DFT results

r2SCAN molecular dynamics predicts that the recoil ejection of HfS3 from the surface of m-HfO2(-111), bare before treatment, with S on O sites at 5.3 nm⁻² (kick along the outward normal to the group HfS3 as a whole with ligands that it shared with its neighbours, which has 3 Hf-O and 5 S-Hf bonds to the surface and whose Hf lies 1.44 Å below the highest atom, 1.31 nm² cell at 0 K, one trajectory after a recoil of 17.5 eV) has a potential energy change ΔV at 176.72 fs along the trajectory of 13.73 eV, a potential energy change ΔV at 194.71 fs along the trajectory of 13.05 eV, a potential energy change ΔV at 223.99 fs along the trajectory of 12.44 eV and a potential energy change ΔV at 271.9 fs along the trajectory of 13.15 eV.